DFT results

1. CdI2-type PtSe2, two-dimensional (2D) nanosheet, 2-layer slab: LDA EA 4.88 eV
2. α-quartz SiO2 (P3221), (0001) surface, 16.3 Å film: r2SCAN EA 4.15 eV; vs expt.: SiO2 (amorphous): electron affinity 0.9 eV (298 K)
3. CdZnTe2 (P3m1), (11-20) surface, 4.5 Å film: HSE06 EA 2.95 eV
4. Sn4PbGe3Se8, sheet: HSEsol (remark: doubtful) EA 3.40 eV
5. Pb2SeTe(11-20) (#166), 9.0 Å thin film: HSE06@PBE EA 3.63 eV
6. HfZrSnSe6 (#8), two-dimensional (2D) nanosheet, 1-layer-thick film: LDA EA 5.69 eV
7. MoSSe (#8), two-dimensional (2D) nanosheet, 5-layer slab: LDA (remark: doubtful) EA 4.66 eV
8. Pd2Pt2Te3SeS4, two-dimensional (2D) nanosheet: RPBE (remark: doubtful) EA 3.65 eV
9. 4H-Ge(0001), slab thickness 20.0 Å, H-passivated: HSEsol EA 4.08 eV
10. zinc-blende GaAs (F-43m), (110) surface, 10.1 Å film: RPBE EA 4.02 eV; vs expt.: electron affinity 4.07 eV (single crystal, (110) face, photoelectric threshold minus gap)
11. vacancy-ordered double perovskite Cs2PtBr6(110), 3.8 Å thin film: BLYP EA 4.19 eV
12. HfTiO4 (I41/amd), (110) surface, 4.8 Å film: LDA EA 4.58 eV
13. wurtzite ZnS(11-20) (#186), 9.5 Å thin film: LDA EA 3.85 eV; vs expt.: ZnS (zincblende, F-43m): electron affinity 3.9 eV
14. InSb, thin (110)-oriented layer, thickness: approx. 9 Å: PBE0@PBE EA 3.25 eV
15. CdZn2Te3(11-20) (#156), 6.5 Å thin film: PBE0@PBE EA 3.16 eV
16. LiGaSe2 (R3m), (11-20) surface, 6.1 Å film: MS2 EA 4.25 eV
17. BiSbSeTe2, neutral antimony on the bismuth site (next to 3 Se and 3 Te) in a sheet, 20 atoms/cell: PBE (remark: doubtful) EA 4.89 eV
18. SnSiP2, sheet: PBE+D3(BJ) (remark: doubtful) EA 4.27 eV
19. TlBS3(010) (#14), 17.6 Å thin film: HSE06@PBE EA 2.62 eV
20. ScInN2(100) (#12), 13.7 Å thin film: PBE EA 2.63 eV
21. Mo2S3Te (P21/m), sheet, 2 layers: HSE06 EA 4.64 eV
22. Si2CGe(11-20) (#156), 3.4 Å thin film: PBE EA 4.45 eV
23. Sn3Se2S4 (#2), two-dimensional (2D) nanosheet, 2-layer slab: r²SCAN+D3(BJ)-ATM EA 5.24 eV
24. Lu2Si2O7(110) (#12), 15.8 Å thin film: revPBE EA 1.93 eV
25. NaLaTe2(10-10) (#166), 5.3 Å thin film: r2SCAN EA 3.83 eV
26. tetragonal GeO2(100), 8.9 Å thin film: HSE06@PBE EA 5.88 eV
27. orthorhombic ZnSiN2(010), 15.6 Å thin film: HSE06@PBE EA 3.01 eV
28. Al5InAs6(010) (#8), 12.2 Å thin film: PBEsol EA 4.37 eV
29. Cd2MnS3(010) (#44), 12.1 Å thin film: PBEsol EA 4.45 eV
30. PbBr2 (P42/mnm), (100) surface, 14.1 Å film: HSE06@PBE (remark: doubtful: the step to a band edge, which was taken from another method's bands, may not hold here) EA 3.52 eV
31. Bi2Te3 (#166), two-dimensional (2D) nanosheet, 2-layer slab: PBE+D3(BJ) EA 4.40 eV; vs expt.: Bi2Te3 (R-3m): electron affinity 5.2 eV
32. MgIn2TiN4(11-20) (#187), 3.5 Å thin film: PBEsol EA 3.54 eV